crystal & symmetry & system & functional & remark & result & measured \\
\hline
TaNbW10 & #2 & - & r²SCAN & - & volume 16 Å³ per atom & - \\
Cu2HgSiSTe2Se & #8 & strained +1.2% in shear between [001] and [010] & HISS & - & calculated smallest direct gap 1.342 eV; energy relative to the unstrained cell 0.322 meV/atom; shear stress 0.353 GPa & - \\
Ba2SrAs2 & #164 & -0.75% (0001) biaxial strain & LDA & without LO-TO splitting & highest zone-center phonon 153 cm⁻¹ & - \\
Sc4InYN6 & C2/m & - & r²SCAN+D3(BJ)+SOC & - & volume 12 Å³ per atom & - \\
Si3Ge2Sn & #119 & uniaxial [001] strain of +2.4% & PET-OMat-S (machine-learned potential) & - & volume 24 Å³ per atom & - \\
CuAl2Se3I & #8 & under 8 GPa & r²SCAN & without LO-TO splitting & highest zone-center phonon 428 cm⁻¹ & - \\
Nb2Cu & #140 & - & PET-OMat-S (machine-learned potential) & - & formation energy 0.1 eV per atom & - \\
LiBeAs & #186 & - & GGA-PBEsol & - & electron effective mass 0.41 electron masses & - \\
SrCa2As2P & Amm2 & - & r²SCAN & - & volume 27 Å³ per atom & - \\
BaRh3Al2 & #191 & - & SevenNet-0 (machine-learned potential) & - & formation energy -0.8 eV per atom & - \\
Ti4Te3Se & #5 & fixed Hf4Te3Se cell & PET-OMat-S (machine-learned potential) & - & lowest optical phonon at the zone centre (negative if imaginary) 85.91 cm⁻¹ & - \\
SnS2 & #166 & - & HSE06+D3(BJ) & - & calculated band gap 2.2 eV & SnS2 (hexagonal, P-3m1): band gap 2.3 eV \\
Ba2H2BrI & #99 & - & HSEsol & - & calculated band gap 3.6 eV & - \\
L21 Rh2CuSn & - & - & mBEEF & - & formation energy -0.4 eV per atom & - \\
Al4TiGeO10 & Amm2 & - & HSE & - & volume 10 Å³ per atom & - \\
CdZn2HgSe3Te & Cm & - & r²SCAN & - & formation energy -0.6 eV per atom & - \\
IrB & #129 & - & GGA-PBEsol & - & lattice constant a 2.845 Å; lattice constant c 5.206 Å; density 16.01 g/cm³; mean distance to the nearest neighbour 2.068 Å; shortest distance from Ir to another atom 2.125 Å & - \\
Ir2CuAl4 & #166 & - & r²SCAN & - & volume 15 Å³ per atom & - \\
Mg2HgZn2Te5 & R3m & +6.75% shear strain between [0001] and [11-20] & HSE & - & calculated smallest direct gap 1.399 eV; energy relative to the unstrained cell 6.483 meV/atom; shear stress 0.955 GPa & - \\
YMgB4 & P6/mmm & 1 + 1 superlattice & GGA-PBEsol & - & phonon-limited resistivity at 300 K 32 μΩ cm & - \\
BaZnO2 & #63 & -1% (010) biaxial strain & r²SCAN & - & lattice constant a 3.443 Å; lattice constant b 12.07 Å; lattice constant c 5.887 Å; density 6.370 g/cm³; mean distance to the nearest neighbour 2.165 Å; shortest distance from Zn to its first shell of neighbours 1.960 Å & - \\
Pb2TeCl2 & P-3m1 & - & GGA-PBEsol & - & hole mass (harmonic mean over directions) 0.590 m_e; shear modulus (Hill average) 12.70 GPa; Young's modulus (Hill average) 34.13 GPa; elastic constant C11 58.41 GPa; elastic constant C12 31.55 GPa & - \\
BaVNiAs2 & I-4m2 & - & r²SCAN & - & density of states within about 0.2 eV of the Fermi level 0.421 states/eV per atom; spin polarisation near the Fermi level 42.28 %; largest spin moment on one atom 1.565 μB & - \\
CaCo2Ge2 & #139 & - & GGA-PBEsol & - & formation energy -0.5 eV per atom & - \\